Calculated properties

formula, space group, system, method, mean nearest-neighbour (NN) spacing [Å], film thickness t from the outermost nuclear positions [Å], minimum interatomic distance [Å]
PdAuSn2, "P-3m1, no. 164", "(11-20) face, 4.2 Å thick layer", DFT-PBEsol, 2.687, 2.922, 2.664